Computed values

## isolated neutral Cu–Pt diatomic system, lowest electronic state found, spin-unrestricted
scalar-relativistic r2SCAN results
mean-square total spin ⟨S²⟩ at a distance of 0.8 Å: 0.76
mean-square total spin ⟨S²⟩ at a distance of 0.9 Å: 0.77
mean-square total spin ⟨S²⟩ at a distance of 1 Å: 0.77
mean-square total spin ⟨S²⟩ at a distance of 1.1 Å: 0.77
mean-square total spin ⟨S²⟩ at a distance of 1.2 Å: 0.76
mean-square total spin ⟨S²⟩ at a distance of 1.3 Å: 0.76

## gaseous LuI2, name: lutetium diiodide
binary-encounter-Bethe (BEB) theory on Hartree-Fock orbitals with an ωB97M-V threshold results
remark: not checked against measurements; Hartree-Fock's electronic state may differ from DFT's
electron-impact ionisation rate coefficient for Maxwellian electrons at kT = 2 eV: 1.2e-15 m³/s
electron-impact ionisation rate coefficient for Maxwellian electrons at kT = 3 eV: 7.2e-15 m³/s
electron-impact ionisation rate coefficient for Maxwellian electrons at kT = 5 eV: 3.6e-14 m³/s
electron-impact ionisation rate coefficient for Maxwellian electrons at kT = 10 eV: 1.4e-13 m³/s

## HfO2/nitrided SiO2 on Si(001), model's 33 O atoms bonded to three Hf in the amorphous HfO2 in a stack
PBEsol on HSE06 geometries results
remark: atoms' shifts narrowly missed their lab check; one small model of the interface; includes this model's interface dipole
mean O 1s binding energy shift in the initial-state approximation with respect to the average line position within the amorphous SiO2 on top of the channel: -0.06 eV
minimum initial-state O 1s BE shift vs. the mean BE inside a-SiO2 on the channel's top face: -0.62 eV
highest initial-state ΔE_B(O 1s) relative to the mean E_B inside the amorphous SiO2 layer on the upper side of the channel: 0.51 eV

## layered hexagonal Al0.67Sc0.33N doped with 16.7 cat% B, held flat, clamped to the wurtzite phase's (0001) plane at -3% biaxial strain, one quasi-random Al24Sc16B8N48 cell
r2SCAN+rVV10 results
effective number of nearest neighbors of Al: 3.5
mean bond distance of Al to its bonded neighbours: 1.840 Å
effective number of nearest neighbors of Sc: 4.0
mean bond distance of Sc to its bonded neighbours: 2.052 Å
effective number of nearest neighbors of B: 2.9
mean bond distance of B to its bonded neighbours: 1.488 Å